| formula | symmetry | method | remark | result |
|---|---|---|---|---|
| NiCo5O12 | P-1 | r2SCAN+U+rVV10 | - | maximum local spin magnetic moment μ_spin within a sphere 1.03 μB |
| Pd9PtAl2 | P4/mmm | DFT-r2SCAN | - | minimum palladium–aluminum bond distance d_min 2.70 Å; d_NN(Pd–Pd) 2.71 Å; minimum palladium–platinum bond distance d_min 2.76 Å |
| PdCrTe4 | P2/m | r2SCAN+rVV10 | - | G 16.6 GPa; tensile modulus 44.4 GPa; Poisson ratio 0.34; ρ 7.26 g/cm^3; bulk modulus under hydrostatic loading 43.1 GPa; universal anisotropy factor A_U 1.9 |
| K2TlCeBr6 | P21/c | r2SCAN+U | - | 4f orbital population per Ce atom (occupied states) 1.2; centre of gravity of the occupied Ce 4f states with respect to the top of the valence band -0.14 eV; 4p orbital population per Br atom (occupied states) 5.5; centre of gravity of the occupied Br 4p states with respect to the top of the valence band -2.27 eV |
| SmMgTl | P-62m | DFT-r2SCAN | - | maximum ρλ over the transport axes 221 ×10⁻¹⁶ Ω m² |
| Y2Ni2GaAl | Pm | DFT-r2SCAN | - | N_4d(E_F) of Y in states/(eV·Y atom) 0.85; N_3d(E_F) of Ni in states/(eV·Ni atom) 0.51; N_4s(E_F) of Ga in states/(eV·Ga atom) 0.030; N_4p(E_F) of Ga in states/(eV·Ga atom) 0.67; N_3p(E_F) of Al in states/(eV·Al atom) 0.65 |
| Cu3(SeO3)2F2 | C2/m | r2SCAN+U+rVV10 | - | maximum local spin magnetic moment μ_spin within a sphere 0.74 μB |
| CaBi | P63/mmc | r2SCAN+rVV10 | metallic, and in good metals electrons carry most of the heat | Wiedemann–Franz estimate of the electron thermal conductivity in r2SCAN at 300 K 19 W/m·K; B/G ratio 2.01; speed of longitudinal sound waves 3.23 km/s; transverse acoustic velocity 1.77 km/s; Debye velocity 1.97 km/s; Debye characteristic temperature 181 K; minimum lattice thermal conductivity 0.36 W/m·K |
| ScHf2Ir9 | P4/mmm | DFT-r2SCAN | - | minimum hafnium–iridium bond distance d_min 2.78 Å; d_NN(Ir–Ir) 2.78 Å; minimum scandium–iridium bond distance d_min 2.78 Å |
| Ag2SbBS4 | Pmn21 | r2SCAN shifted to the HSE06 gap | - | n_∞ 2.89; clamped-ion dielectric permittivity ε(∞) 8.37; RI at 589 nm 3.44; optical birefringence (λ → ∞) 0.579; double refraction for 589 nm light 1.260; photon energy hν at the 1 per micron onset of direct absorption 2.12 eV |
| Rh2AuIn | Fm-3m | DFT-r2SCAN | - | average QTAIM atomic volume of Rh 16.2 Å^3; average QTAIM atomic volume of Au 17.6 Å^3; average QTAIM atomic volume of In 14.4 Å^3 |
| La2RhAgZn | P21/m | DFT-r2SCAN | - | real part of the dielectric function at 633 nm -2.9; imaginary permittivity ε″ at 633 nm 16 |
| Tl2Mn2TiS6 | C2/m | DFT-r2SCAN | - | minimum manganese–sulfur bond distance d_min 2.44 Å; minimum titanium–sulfur bond distance d_min 2.44 Å; minimum thallium–sulfur bond distance d_min 3.14 Å |
| WPt2 | I4/mmm | DFT-r2SCAN | - | reflectance at 450 nm 58 %; reflectance at 550 nm 64 %; reflectance at 633 nm 68 %; reflectance at 650 nm 69 % |
| Sr2ZnPtO6 | R-3 | DFT-r2SCAN | - | calculated band gap including spin-orbit coupling 0.00 eV |
| YTi4N6 | Cmcm | DFT-r2SCAN | - | unscreened free-carrier plasma energy ħω_p 2.51 eV; minimum unscreened ħω_p over polarizations 1.15 eV; energy of the lowest-lying plasmon 12.62 eV; total solar absorptance of an opaque surface 65 %; light transmittance τ_v of a 10 nm layer 57 %; width of the hyperbolic region 0.43 eV |